Relaxed structures from a DFT study of the reaction Ti(OiPr)4 → Ti(OiPr)3* + OiPr* (dissociative adsorption) on bare anatase TiO2(101)

They can include metastable forms and reference structures, such as a clean host or a free molecule. Learned potentials proposed many of the starting structures, and made any amorphous part.

A slab (C12H28O100Ti49), relaxed in r2SCAN+rVV10 with the first 36 atoms held:
189
Lattice="11.3252 0 0 0 10.2475 0 0 0 32.5" pbc="T T F"
O 3.773 1.525 6
O 7.548 1.525 6
O 11.323 1.525 6
O 1.885 6.649 6
O 5.661 6.649 6
O 9.436 6.649 6
O 1.886 3.627 6.66
O 5.661 3.627 6.66
O 9.436 3.627 6.66
O 3.773 8.751 6.66
O 7.548 8.751 6.66
O 11.323 8.751 6.66
Ti 3.774 3.12 6.878
Ti 7.549 3.12 6.878
Ti 11.324 3.12 6.878
Ti 1.886 8.243 6.878
Ti 5.661 8.243 6.878
Ti 9.436 8.243 6.878
Ti 3.773 0.345 7.408
Ti 7.548 0.345 7.408
Ti 11.323 0.345 7.408
O 3.773 5.083 7.402
O 7.548 5.083 7.402
O 11.323 5.083 7.402
Ti 1.885 5.469 7.408
Ti 5.66 5.469 7.408
Ti 9.435 5.469 7.408
O 1.886 10.207 7.402
O 5.661 10.207 7.402
O 9.436 10.207 7.402
O 3.773 2.171 8.378
O 7.549 2.171 8.378
O 11.324 2.171 8.378
O 1.886 7.295 8.378
O 5.661 7.295 8.378
O 9.436 7.295 8.378
O 1.886 5.045 9.448
O 5.66 5.045 9.447
O 9.436 5.045 9.446
O 0.001 10.157 9.463
O 3.772 10.157 9.466
O 7.548 10.161 9.45
Ti 3.771 1.65 10.32
Ti 0.001 1.651 10.317
Ti 7.548 1.673 10.321
Ti 1.887 6.798 10.319
Ti 5.659 6.802 10.317
Ti 9.438 6.802 10.316
O 1.886 2.063 10.372
O 5.658 2.065 10.371
O 9.438 2.065 10.371
O 0 7.197 10.373
O 3.773 7.197 10.374
O 7.548 7.199 10.368
O 0 3.565 10.929
O 3.772 3.565 10.928
O 7.548 3.565 10.93
Ti 1.886 3.946 10.98
Ti 5.654 3.946 10.976
Ti 9.442 3.946 10.976
O 1.887 8.684 10.966
O 5.66 8.688 10.96
O 9.437 8.689 10.956
Ti 0 9.065 11.032
Ti 3.772 9.068 11.036
Ti 7.548 9.078 10.991
O 7.546 0.612 11.841
O 1.888 5.735 11.842
O 5.654 5.739 11.839
O 9.442 5.74 11.838
O 0.004 0.607 11.852
O 3.768 0.607 11.857
O 1.889 3.535 12.946
O 5.654 3.539 12.939
O 9.439 3.542 12.938
O 0.003 8.645 12.999
O 3.77 8.645 13.008
O 7.55 8.658 12.964
Ti 0.003 0.165 13.809
Ti 3.767 0.161 13.822
Ti 7.546 0.203 13.813
Ti 1.887 5.333 13.796
Ti 5.656 5.338 13.789
Ti 9.443 5.34 13.787
O 7.55 5.729 13.842
O 1.886 0.569 13.88
O 5.655 0.577 13.855
O 9.438 0.578 13.851
O -0.001 5.717 13.87
O 3.774 5.71 13.883
O 0.002 2.077 14.417
O 3.768 2.077 14.424
O 7.547 2.078 14.412
Ti 5.648 2.469 14.445
Ti 9.446 2.467 14.442
Ti 1.885 2.476 14.459
O 1.889 7.192 14.471
O 5.656 7.194 14.475
O 9.441 7.196 14.481
Ti 7.549 7.605 14.482
Ti 0.005 7.579 14.601
Ti 3.77 7.579 14.608
O 1.873 4.233 15.331
O 5.674 4.232 15.32
O 9.436 4.235 15.319
O 3.78 9.367 15.39
O 7.541 9.378 15.354
O 11.316 9.374 15.373
O 1.889 2.02 16.439
O 5.647 2.001 16.403
O 9.444 2.006 16.394
O 7.54 7.154 16.421
O 0.068 7.132 16.524
O 3.725 7.122 16.54
Ti 1.891 3.83 17.34
Ti 5.649 3.843 17.311
Ti 9.456 3.853 17.305
O 3.745 4.289 17.319
O 7.548 4.22 17.361
O 0.029 4.29 17.36
Ti 3.772 8.932 17.411
Ti 7.547 8.981 17.39
Ti 11.321 8.958 17.382
O 1.89 9.366 17.438
O 5.661 9.36 17.41
O 9.425 9.376 17.38
Ti 1.889 1.067 17.943
Ti 5.647 1.074 17.916
Ti 9.442 1.076 17.903
Ti 7.554 6.191 17.896
O 5.687 5.692 18.098
O 9.413 5.699 18.068
O 3.773 0.577 18.174
O 7.544 0.578 18.153
O 11.323 0.592 18.151
Ti 3.844 6.15 18.176
Ti 11.265 6.178 18.17
O 1.878 5.639 18.486
O 9.458 2.697 18.748
O 1.897 2.697 18.803
O 5.634 2.697 18.759
O 7.56 7.776 18.803
O 11.247 7.897 18.845
O 3.817 7.848 18.884
O 3.797 5.268 20.047
H 1.78 9.087 19.958
O 11.263 5.59 20.129
H 8.951 4.384 20.167
H 5.763 4.769 20.165
H 9.711 6.897 20.376
H 11.188 2.808 20.552
Ti 1.889 5.471 20.56
C 4.97 5.033 20.866
C 10.135 6.055 20.932
H 5.541 7.121 20.924
C 1.781 9.307 21.024
C 9.079 4.97 21.073
H 2.225 0.045 21.197
H 2.242 2.287 21.236
H 4.414 2.99 21.234
H 8.129 5.448 21.326
H 3.62 8.297 21.372
H 0.746 9.322 21.369
H 0.016 1.326 21.505
C 0.124 2.413 21.533
O 2.099 6.959 21.483
C 5.361 6.293 21.612
C 4.775 3.854 21.793
O 1.745 4.183 21.789
C 2.598 8.262 21.758
C 1.542 2.778 21.923
H 9.326 4.279 21.878
H 5.741 3.596 22.233
H 6.275 6.111 22.182
H 11.182 7.439 22.234
H 10.747 2.803 22.272
H 4.58 6.571 22.32
C 10.556 6.555 22.301
H 4.077 4.092 22.594
H 11.097 5.782 22.851
H 9.653 6.809 22.861
C 2.599 8.468 23.263
C 1.849 2.373 23.354
H 1.656 1.306 23.483
H 3.065 9.425 23.506
H 2.888 2.571 23.618
H 1.578 8.469 23.651
H 3.156 7.676 23.764
H 1.203 2.923 24.042

A slab (C12H28O100Ti49), relaxed in r2SCAN+rVV10 with the first 36 atoms held:
189
Lattice="11.3252 0 0 0 10.2475 0 0 0 32.5" pbc="T T F"
O 3.773 1.525 6
O 7.548 1.525 6
O 11.323 1.525 6
O 1.885 6.649 6
O 5.661 6.649 6
O 9.436 6.649 6
O 1.886 3.627 6.66
O 5.661 3.627 6.66
O 9.436 3.627 6.66
O 3.773 8.751 6.66
O 7.548 8.751 6.66
O 11.323 8.751 6.66
Ti 3.774 3.12 6.878
Ti 7.549 3.12 6.878
Ti 11.324 3.12 6.878
Ti 1.886 8.243 6.878
Ti 5.661 8.243 6.878
Ti 9.436 8.243 6.878
Ti 3.773 0.345 7.408
Ti 7.548 0.345 7.408
Ti 11.323 0.345 7.408
O 3.773 5.083 7.402
O 7.548 5.083 7.402
O 11.323 5.083 7.402
Ti 1.885 5.469 7.408
Ti 5.66 5.469 7.408
Ti 9.435 5.469 7.408
O 1.886 10.207 7.402
O 5.661 10.207 7.402
O 9.436 10.207 7.402
O 3.773 2.171 8.378
O 7.549 2.171 8.378
O 11.324 2.171 8.378
O 1.886 7.295 8.378
O 5.661 7.295 8.378
O 9.436 7.295 8.378
O 1.886 5.047 9.443
O 5.662 5.046 9.446
O 9.435 5.046 9.446
O 0 10.155 9.467
O 3.772 10.154 9.467
O 7.548 10.16 9.452
Ti -0.001 1.647 10.32
Ti 3.773 1.647 10.321
Ti 7.549 1.671 10.322
Ti 1.887 6.804 10.315
Ti 5.66 6.802 10.317
Ti 9.438 6.802 10.317
O 1.886 2.059 10.37
O 5.659 2.063 10.372
O 9.438 2.063 10.371
O 0 7.199 10.373
O 3.773 7.199 10.373
O 7.549 7.199 10.369
O 0 3.565 10.921
O 3.773 3.564 10.921
O 7.549 3.565 10.928
Ti 1.886 3.941 10.968
Ti 5.655 3.946 10.975
Ti 9.443 3.946 10.975
O 1.886 8.684 10.972
O 5.661 8.688 10.963
O 9.437 8.688 10.962
Ti -0.001 9.068 11.039
Ti 3.773 9.068 11.039
Ti 7.549 9.079 10.995
O 7.549 0.611 11.844
O 1.888 5.736 11.837
O 5.653 5.739 11.838
O 9.444 5.739 11.838
O 0.002 0.606 11.857
O 3.771 0.605 11.857
O 1.886 3.534 12.926
O 5.656 3.54 12.936
O 9.443 3.54 12.936
O 0 8.644 13.01
O 3.772 8.643 13.014
O 7.549 8.658 12.97
Ti 0 0.157 13.824
Ti 3.773 0.155 13.827
Ti 7.55 0.2 13.82
Ti 1.888 5.341 13.774
Ti 5.656 5.338 13.787
Ti 9.443 5.339 13.788
O 7.549 5.735 13.834
O 1.887 0.562 13.875
O 5.659 0.571 13.861
O 9.44 0.573 13.861
O -0.001 5.715 13.874
O 3.775 5.713 13.879
O 0.001 2.076 14.413
O 3.772 2.077 14.407
O 7.549 2.076 14.409
Ti 1.887 2.466 14.43
Ti 5.651 2.469 14.443
Ti 9.447 2.471 14.443
O 1.887 7.189 14.475
O 5.656 7.193 14.485
O 9.441 7.193 14.486
Ti 7.548 7.603 14.486
Ti 0.003 7.576 14.614
Ti 3.771 7.578 14.618
O 1.885 4.226 15.302
O 5.685 4.231 15.315
O 9.417 4.233 15.315
O 3.781 9.367 15.397
O 7.549 9.378 15.365
O 11.319 9.368 15.392
O 1.896 2.011 16.406
O 5.645 2.001 16.401
O 9.443 2.006 16.4
O 7.544 7.153 16.422
O 0.059 7.126 16.538
O 3.715 7.124 16.547
Ti 1.89 3.845 17.275
Ti 5.643 3.851 17.31
Ti 9.462 3.852 17.315
O 0.023 4.285 17.293
O 3.753 4.291 17.287
O 7.55 4.223 17.369
Ti 0.009 8.937 17.415
Ti 3.767 8.928 17.428
Ti 7.55 8.981 17.4
O 1.89 9.372 17.443
O 5.659 9.355 17.432
O 9.439 9.358 17.428
Ti 1.893 1.082 17.917
Ti 5.646 1.078 17.914
Ti 9.45 1.079 17.909
Ti 7.55 6.185 17.891
O 0.007 0.594 18.141
O 7.548 0.582 18.147
O 5.68 5.694 18.097
O 9.42 5.699 18.082
O 3.769 0.585 18.174
Ti 3.817 6.146 18.186
Ti 11.281 6.154 18.179
O 1.884 5.584 18.462
O 1.9 2.729 18.763
O 5.624 2.699 18.761
O 9.48 2.698 18.763
O 7.556 7.771 18.803
O 3.785 7.838 18.893
O 11.316 7.848 18.88
O 3.793 5.225 20.041
O 11.279 5.262 20.038
H 5.756 4.731 20.207
H 9.276 5.011 20.249
H 0.361 1.744 20.421
H 5.665 7.18 20.423
Ti 1.868 5.009 20.521
H 9.652 7.394 20.614
C 4.989 5.161 20.856
C 10.109 5.295 20.898
H 2.877 1.847 21.043
H 1.059 0.306 21.191
C 0.805 1.359 21.338
C 5.426 6.553 21.28
C 9.878 6.701 21.422
H 10.301 3.263 21.548
O 1.859 3.538 21.509
H 4.575 3.213 21.648
C 2.056 2.145 21.708
O 1.873 6.283 21.758
H 6.321 6.473 21.903
H 4.647 7.054 21.854
H 10.763 7.061 21.947
C 4.818 4.208 22.016
C 10.19 4.25 21.989
H 0.062 1.415 22.136
H 9.035 6.693 22.117
H 2.737 8.692 22.202
H 5.761 4.148 22.565
H 9.258 4.27 22.558
H 11.018 4.432 22.673
H 4.037 4.532 22.706
H 1.091 8.591 22.847
C 2.233 6.772 23.035
C 2.126 8.286 23.01
C 2.441 1.898 23.157
H 3.279 6.495 23.216
H 2.587 0.829 23.318
H 3.357 2.419 23.431
H 1.634 2.235 23.813
H 0.331 6.402 23.995
H 2.468 8.704 23.96
H 1.47 5.044 24.075
C 1.381 6.131 24.116
H 1.716 6.468 25.099

A slab (C12H28O100Ti49), relaxed in r2SCAN+rVV10 with the first 36 atoms held:
189
Lattice="11.3252 0 0 0 10.2475 0 0 0 32.5" pbc="T T F"
O 3.773 1.525 6
O 7.548 1.525 6
O 11.323 1.525 6
O 1.885 6.649 6
O 5.661 6.649 6
O 9.436 6.649 6
O 1.886 3.627 6.66
O 5.661 3.627 6.66
O 9.436 3.627 6.66
O 3.773 8.751 6.66
O 7.548 8.751 6.66
O 11.323 8.751 6.66
Ti 3.774 3.12 6.878
Ti 7.549 3.12 6.878
Ti 11.324 3.12 6.878
Ti 1.886 8.243 6.878
Ti 5.661 8.243 6.878
Ti 9.436 8.243 6.878
Ti 3.773 0.345 7.408
Ti 7.548 0.345 7.408
Ti 11.323 0.345 7.408
O 3.773 5.083 7.402
O 7.548 5.083 7.402
O 11.323 5.083 7.402
Ti 1.885 5.469 7.408
Ti 5.66 5.469 7.408
Ti 9.435 5.469 7.408
O 1.886 10.207 7.402
O 5.661 10.207 7.402
O 9.436 10.207 7.402
O 3.773 2.171 8.378
O 7.549 2.171 8.378
O 11.324 2.171 8.378
O 1.886 7.295 8.378
O 5.661 7.295 8.378
O 9.436 7.295 8.378
O 1.886 5.045 9.446
O 5.661 5.045 9.446
O 9.436 5.045 9.447
O 0 10.157 9.465
O 3.772 10.156 9.466
O 7.548 10.162 9.45
Ti 0.001 1.65 10.318
Ti 3.772 1.649 10.32
Ti 7.549 1.674 10.321
Ti 1.886 6.801 10.318
Ti 5.66 6.802 10.317
Ti 9.438 6.801 10.318
O 1.886 2.062 10.372
O 5.659 2.065 10.371
O 9.439 2.065 10.372
O -0.001 7.198 10.373
O 3.773 7.198 10.373
O 7.548 7.199 10.369
O 0 3.565 10.928
O 3.772 3.565 10.926
O 7.549 3.565 10.93
Ti 1.886 3.945 10.975
Ti 5.654 3.946 10.976
Ti 9.443 3.947 10.978
O 1.886 8.684 10.968
O 5.66 8.688 10.96
O 9.437 8.689 10.957
Ti -0.001 9.066 11.035
Ti 3.772 9.067 11.037
Ti 7.549 9.079 10.99
O 7.549 0.612 11.841
O 1.887 5.736 11.84
O 5.653 5.739 11.839
O 9.444 5.74 11.84
O 0.003 0.607 11.854
O 3.77 0.606 11.857
O 1.887 3.536 12.939
O 5.657 3.539 12.938
O 9.441 3.541 12.941
O 0.001 8.644 13.004
O 3.769 8.644 13.008
O 7.55 8.659 12.962
Ti 0.002 0.163 13.816
Ti 3.771 0.158 13.82
Ti 7.55 0.204 13.814
Ti 1.886 5.335 13.789
Ti 5.654 5.337 13.788
Ti 9.444 5.338 13.792
O 7.549 5.729 13.839
O 1.888 0.566 13.877
O 5.658 0.575 13.857
O 9.44 0.577 13.856
O -0.001 5.716 13.874
O 3.773 5.71 13.879
O 0.003 2.077 14.416
O 3.771 2.077 14.415
O 7.549 2.077 14.413
Ti 1.887 2.473 14.448
Ti 5.65 2.468 14.445
Ti 9.448 2.47 14.448
O 1.888 7.192 14.472
O 5.655 7.194 14.473
O 9.441 7.194 14.486
Ti 7.548 7.603 14.476
Ti 0.005 7.58 14.607
Ti 3.77 7.576 14.611
O 1.88 4.231 15.322
O 5.673 4.232 15.32
O 9.432 4.235 15.322
O 3.782 9.364 15.39
O 7.549 9.376 15.354
O 11.321 9.372 15.381
O 1.893 2.017 16.421
O 5.647 2 16.401
O 9.446 2.007 16.403
O 7.528 7.151 16.411
O 0.069 7.132 16.534
O 3.717 7.115 16.542
Ti 1.888 3.833 17.321
Ti 5.645 3.845 17.311
Ti 9.459 3.855 17.321
O 0.03 4.286 17.345
O 3.746 4.291 17.32
O 7.546 4.218 17.363
Ti 3.774 8.929 17.409
Ti 0.004 8.955 17.4
Ti 7.554 8.981 17.386
O 1.893 9.365 17.439
O 5.665 9.356 17.412
O 9.434 9.373 17.393
Ti 1.896 1.068 17.923
Ti 5.649 1.071 17.912
Ti 9.446 1.078 17.91
Ti 7.547 6.185 17.88
O 0.006 0.594 18.149
O 5.682 5.684 18.111
O 9.416 5.7 18.057
O 3.776 0.575 18.169
O 7.548 0.578 18.15
Ti 3.826 6.147 18.186
Ti 11.278 6.179 18.178
O 1.879 5.618 18.493
O 1.906 2.698 18.782
O 5.629 2.691 18.759
O 9.464 2.698 18.764
O 7.571 7.771 18.79
O 3.82 7.847 18.879
O 11.273 7.886 18.867
O 3.778 5.303 20.09
O 11.261 5.493 20.102
H 5.643 4.509 20.199
H 9.287 5.952 20.239
H 0.107 2.139 20.426
H 5.753 7.057 20.367
Ti 1.854 5.261 20.587
C 4.987 5.078 20.859
C 10.097 5.742 20.94
H 3.57 8.547 20.995
H 9.58 3.655 21.067
H 2.547 1.991 21.199
C 5.67 6.387 21.221
H 0.538 0.686 21.345
H 10.684 7.795 21.259
C 0.422 1.771 21.401
H 1.993 9.215 21.423
O 1.723 3.805 21.588
H 6.682 6.168 21.575
C 9.747 4.502 21.731
C 1.74 2.403 21.82
H 4.331 3.246 21.776
O 1.952 6.584 21.759
C 10.269 6.96 21.823
C 2.91 8.78 21.829
H 5.146 6.91 22.019
H 10.965 1.988 22.129
C 4.72 4.219 22.074
H 9.286 7.252 22.202
H 8.833 4.69 22.302
H 10.545 4.26 22.435
H 3.392 9.515 22.478
H 5.661 4.062 22.607
C 2.564 7.531 22.618
H 10.914 6.738 22.67
H 4.01 4.691 22.758
H 3.482 7.066 22.997
C 2.033 2.154 23.289
H 2.024 1.08 23.489
H 0.786 8.395 23.504
H 3.003 2.556 23.581
C 1.67 7.834 23.809
H 1.261 2.623 23.903
H 1.353 6.915 24.304
H 2.227 8.437 24.529

A slab (C12H28O100Ti49), relaxed in r2SCAN+rVV10 with the first 36 atoms held:
189
Lattice="11.3252 0 0 0 10.2475 0 0 0 32.5" pbc="T T F"
O 3.773 1.525 6
O 7.548 1.525 6
O 11.323 1.525 6
O 1.886 6.649 6
O 5.661 6.649 6
O 9.436 6.649 6
O 1.886 3.627 6.66
O 5.661 3.627 6.66
O 9.436 3.627 6.66
O 3.773 8.751 6.66
O 7.548 8.751 6.66
O 11.323 8.751 6.66
Ti 3.774 3.12 6.878
Ti 7.549 3.12 6.878
Ti 11.324 3.12 6.878
Ti 1.886 8.243 6.878
Ti 5.661 8.243 6.878
Ti 9.436 8.243 6.878
Ti 3.773 0.345 7.408
Ti 7.548 0.345 7.408
Ti 11.323 0.345 7.408
O 3.773 5.083 7.402
O 7.548 5.083 7.402
O 11.324 5.083 7.402
Ti 1.885 5.469 7.408
Ti 5.66 5.469 7.408
Ti 9.435 5.469 7.408
O 1.886 10.207 7.402
O 5.661 10.207 7.402
O 9.436 10.207 7.402
O 3.774 2.171 8.378
O 7.549 2.171 8.378
O 11.324 2.171 8.378
O 1.886 7.295 8.378
O 5.661 7.295 8.378
O 9.436 7.295 8.378
O 1.885 5.045 9.445
O 5.662 5.045 9.445
O 9.436 5.044 9.449
O 3.774 10.162 9.449
O 7.551 10.157 9.464
O 11.322 10.158 9.463
Ti 3.774 1.673 10.32
Ti 7.552 1.652 10.319
Ti 11.321 1.653 10.319
Ti 1.884 6.801 10.317
Ti 5.664 6.801 10.317
Ti 9.437 6.797 10.321
O 1.883 2.065 10.37
O 5.664 2.065 10.37
O 9.436 2.063 10.372
O 3.774 7.198 10.367
O 7.549 7.197 10.373
O 11.323 7.197 10.373
O 3.774 3.565 10.929
O 7.551 3.565 10.929
O 11.322 3.565 10.929
Ti 1.88 3.946 10.976
Ti 5.668 3.946 10.976
Ti 9.436 3.948 10.983
O 1.885 8.689 10.956
O 5.662 8.689 10.957
O 9.436 8.685 10.965
Ti 3.774 9.078 10.989
Ti 7.55 9.068 11.031
Ti 11.322 9.069 11.029
O 3.774 0.612 11.84
O 1.88 5.738 11.838
O 5.668 5.738 11.838
O 9.436 5.735 11.843
O 7.554 0.607 11.855
O 11.318 0.607 11.854
O 1.88 3.538 12.937
O 5.667 3.538 12.937
O 9.437 3.535 12.949
O 7.553 8.645 13.001
O 11.32 8.646 13
O 3.774 8.658 12.961
Ti 3.773 0.201 13.813
Ti 7.555 0.165 13.818
Ti 11.318 0.166 13.818
Ti 1.881 5.335 13.787
Ti 5.668 5.335 13.787
Ti 9.437 5.329 13.802
O 3.774 5.725 13.84
O 1.882 0.575 13.854
O 5.665 0.574 13.854
O 9.436 0.569 13.88
O -0.001 5.711 13.874
O 7.549 5.711 13.874
O 3.774 2.076 14.411
O 7.553 2.076 14.42
O 11.32 2.076 14.422
Ti 1.875 2.467 14.445
Ti 5.671 2.467 14.445
Ti 9.435 2.478 14.467
O 1.883 7.194 14.471
O 5.666 7.194 14.469
O 9.436 7.19 14.471
Ti 3.774 7.602 14.476
Ti 7.553 7.58 14.592
Ti 11.32 7.58 14.588
O 1.895 4.229 15.318
O 5.651 4.229 15.318
O 9.437 4.233 15.334
O -0.001 9.367 15.381
O 3.772 9.373 15.351
O 7.547 9.365 15.383
O 1.876 1.995 16.4
O 5.673 1.994 16.397
O 9.434 2.017 16.44
O 3.778 7.146 16.414
O 7.593 7.118 16.524
O 11.279 7.12 16.518
Ti 1.872 3.839 17.31
Ti 5.675 3.838 17.311
O 7.57 4.27 17.33
O 11.303 4.269 17.328
Ti 9.437 3.837 17.364
O 3.774 4.216 17.352
Ti 0 8.936 17.397
Ti 7.543 8.932 17.4
Ti 3.772 8.973 17.388
O 1.89 9.361 17.392
O 5.655 9.359 17.392
O 9.434 9.348 17.451
Ti 1.875 1.069 17.912
Ti 5.67 1.066 17.909
Ti 9.434 1.065 17.938
Ti 3.775 6.183 17.888
O 1.912 5.683 18.087
O 5.637 5.679 18.103
Ti 0.051 6.156 18.137
Ti 7.497 6.153 18.147
O 3.773 0.568 18.154
O 7.547 0.571 18.169
O 11.323 0.571 18.165
O 9.441 5.675 18.405
O 1.869 2.688 18.759
O 5.672 2.686 18.755
O 9.435 2.684 18.809
O 3.771 7.769 18.796
O 0.073 7.847 18.858
O 7.47 7.845 18.864
H 9.407 9.051 19.977
H 1.923 4.782 20.121
O 7.61 5.299 20.062
O 11.292 5.31 20.063
H 5.645 4.813 20.154
Ti 9.453 5.673 20.626
H 7.102 2.908 20.882
C 1.154 5.035 20.851
C 6.458 4.954 20.867
H 1.801 7.092 20.901
C 9.425 8.786 21.04
H 0.524 3.006 21.145
O 9.444 7.363 21.079
H 5.836 6.99 21.194
H 0.242 8.947 21.155
H 7.283 8.89 21.204
H 10.691 0.174 21.603
C 6.655 3.624 21.571
C 1.578 6.283 21.599
H 8.129 0.135 21.651
C 0.965 3.816 21.727
C 8.161 9.291 21.708
C 10.69 9.331 21.674
C 6.1 6.109 21.781
H 5.677 3.239 21.869
H 1.945 3.486 22.081
O 9.423 4.828 22.197
H 2.477 6.076 22.187
H 0.791 6.616 22.278
H 5.245 5.839 22.407
H 6.936 6.371 22.434
H 7.278 3.709 22.457
H 0.334 4.026 22.585
H 10.744 9.056 22.73
H 8.139 8.999 22.761
C 9.2 4.877 23.6
H 8.867 2.742 23.682
H 8.143 5.135 23.745
H 9.886 6.916 23.741
H 10.501 3.232 24.144
C 9.447 3.503 24.204
H 11.109 5.708 24.176
C 10.049 5.96 24.24
H 9.153 3.505 25.255
H 9.785 6.066 25.294

A slab (C12H28O100Ti49), relaxed in r2SCAN+rVV10 with the first 36 atoms held:
189
Lattice="11.3252 0 0 0 10.2475 0 0 0 32.5" pbc="T T F"
O 3.773 1.525 6
O 7.548 1.525 6
O 11.323 1.525 6
O 1.885 6.649 6
O 5.661 6.649 6
O 9.436 6.649 6
O 1.886 3.627 6.66
O 5.661 3.627 6.66
O 9.436 3.627 6.66
O 3.773 8.751 6.66
O 7.548 8.751 6.66
O 11.323 8.751 6.66
Ti 3.774 3.12 6.878
Ti 7.549 3.12 6.878
Ti 11.324 3.12 6.878
Ti 1.886 8.243 6.878
Ti 5.661 8.243 6.878
Ti 9.436 8.243 6.878
Ti 3.773 0.345 7.408
Ti 7.548 0.345 7.408
Ti 11.323 0.345 7.408
O 3.773 5.083 7.402
O 7.548 5.083 7.402
O 11.323 5.083 7.402
Ti 1.885 5.469 7.408
Ti 5.66 5.469 7.408
Ti 9.435 5.469 7.408
O 1.886 10.207 7.402
O 5.661 10.207 7.402
O 9.436 10.207 7.402
O 3.773 2.171 8.378
O 7.549 2.171 8.378
O 11.324 2.171 8.378
O 1.886 7.295 8.378
O 5.661 7.295 8.378
O 9.436 7.295 8.378
O 5.66 5.046 9.446
O 9.437 5.046 9.448
O 1.886 5.041 9.453
O 3.772 10.159 9.467
O 7.549 10.162 9.452
O 11.324 10.158 9.469
Ti 3.777 1.653 10.319
Ti 7.549 1.673 10.321
Ti 11.321 1.651 10.32
Ti 1.884 6.791 10.293
Ti 5.659 6.805 10.316
Ti 9.438 6.803 10.317
O 1.886 2.061 10.372
O 5.66 2.067 10.372
O 9.438 2.067 10.373
O 0.002 7.199 10.375
O 3.769 7.2 10.374
O 7.548 7.202 10.367
O -0.001 3.564 10.931
O 3.773 3.564 10.931
O 7.549 3.566 10.937
Ti 1.886 3.918 11.009
Ti 9.442 3.95 10.984
Ti 5.656 3.951 10.981
O 1.885 8.686 10.968
O 5.659 8.69 10.959
O 9.438 8.69 10.959
Ti 0.003 9.07 11.04
Ti 3.766 9.068 11.035
Ti 7.548 9.079 10.995
O 7.549 0.614 11.842
O 1.883 5.736 11.831
O 5.655 5.744 11.835
O 9.44 5.745 11.837
O 0.009 0.615 11.861
O 3.765 0.616 11.86
O 5.647 3.55 12.943
O 9.454 3.549 12.945
O 1.887 3.53 12.973
O 3.774 8.663 13.002
O 7.55 8.667 12.969
O 11.317 8.663 13.01
Ti 1.882 5.346 13.715
Ti 3.782 0.186 13.819
Ti 7.551 0.211 13.815
Ti 11.317 0.184 13.826
Ti 5.656 5.352 13.79
Ti 9.439 5.353 13.792
O 7.548 5.747 13.831
O 1.888 0.589 13.902
O 5.658 0.59 13.866
O 9.441 0.589 13.866
O 3.768 5.727 13.861
O 11.323 5.732 13.865
O 7.551 2.095 14.391
O 1.884 7.211 14.446
O 0 2.085 14.459
O 3.775 2.085 14.459
Ti 5.659 2.494 14.462
Ti 9.44 2.492 14.465
O 5.652 7.208 14.471
O 9.44 7.205 14.493
Ti 7.547 7.616 14.491
Ti 1.887 2.429 14.565
Ti 0.009 7.592 14.595
Ti 3.76 7.586 14.581
O 1.878 4.294 15.302
O 5.68 4.26 15.318
O 9.412 4.256 15.318
O 0.009 9.387 15.391
O 3.766 9.379 15.383
O 7.551 9.39 15.357
O 5.713 2.04 16.406
O 9.405 2.038 16.417
O 7.52 7.163 16.431
O 1.888 2.102 16.549
O 3.712 7.148 16.512
O 0.07 7.164 16.525
Ti 1.88 3.869 17.116
Ti 5.638 3.877 17.337
Ti 9.456 3.882 17.332
O 3.772 4.294 17.295
O 11.317 4.297 17.306
O 7.542 4.271 17.368
Ti 3.779 9.004 17.376
Ti 7.554 8.992 17.404
Ti 11.322 9.015 17.403
O 5.668 9.378 17.395
O 9.433 9.387 17.392
O 1.887 9.464 17.508
Ti 5.671 1.103 17.91
Ti 9.429 1.114 17.933
Ti 7.537 6.201 17.908
O 3.815 0.637 18.091
O 9.422 5.734 18.091
Ti 3.799 6.201 18.118
Ti 11.278 6.217 18.127
O 7.55 0.578 18.194
O 11.282 0.637 18.163
O 5.666 5.706 18.166
O 1.877 5.623 18.276
Ti 1.891 1.001 18.379
O 5.634 2.714 18.774
O 9.448 2.734 18.783
O 7.552 7.803 18.812
O 3.827 7.876 18.845
O 1.868 2.983 18.948
O 11.278 7.893 18.861
Ti 1.868 4.457 20.047
O 1.994 0.485 20.09
O 3.582 5.307 20.075
O 0.158 5.353 20.088
H 4.676 10.024 20.338
H 8.921 4.723 20.543
H 8.926 6.514 20.485
H 2.579 8.831 20.476
H 5.407 6.028 20.594
H 5.414 3.558 20.886
C 2.613 9.806 20.973
C 4.574 5.53 21.102
C 9.234 5.636 21.054
H 11.025 7.759 21.201
C 4.061 10.207 21.219
C 10.731 5.634 21.294
H 4.113 1.019 21.48
O 1.768 3.805 21.689
C 5.057 4.215 21.679
H 3.663 7.388 21.659
H 0.17 1.774 21.758
C 11.221 6.937 21.89
H 10.965 4.817 21.976
H 8.736 5.675 22.027
H 4.479 9.622 22.04
C 4.003 6.473 22.141
H 0.971 6.894 22.078
H 0.771 9.606 22.086
H 4.251 3.715 22.222
C 1.836 9.726 22.276
H 5.876 4.403 22.377
C 0.172 2.325 22.699
H 10.652 3.014 22.706
H 3.161 6.006 22.657
H 10.714 7.135 22.838
H 1.99 0.371 22.88
C 1.488 3.071 22.864
H 4.764 6.729 22.881
H 2.185 8.867 22.853
H 2.303 2.342 22.966
H 0.039 1.616 23.518
H 0.743 4.769 23.973
C 1.5 3.989 24.074
H 2.475 4.463 24.195
H 1.285 3.414 24.977
